formula  space group  case  method  result
Al<sub>3</sub>GaPd<sub>4</sub>La<sub>2</sub>  P-4m2  -3.6% [001] uniaxial strain  HSE06  uniaxial stress, positive in tension -3.161 GPa
Au2ZnSnS4  I-42m, no. 121  -  r²SCAN  reflectance at 589 nm 24.15 %; refractive index at 589 nm 2.716; extinction coefficient at 589 nm 0.716; refractive index at 193 nm 2.169; extinction coefficient at 193 nm 1.575